| formula | symmetry | case | theory | result |
|---|---|---|---|---|
| hexagonal InGaO3 | P63/mmc | - | r2SCAN | energy of formation -1.96 eV/atom |
| Cu5P3Sr | Cmcm, #63 | - | r2SCAN | net moment 0.00 μB/atom |
| Ba2O4Ti | I4/mmm, #139 | - | HSE06 | calculated least direct gap 3.48 eV |
| CuAu-ordered Ga0.5Al0.5As | P-4m2, #115 | (001) facet | r2SCAN | surface energy 0.95 J/m2 |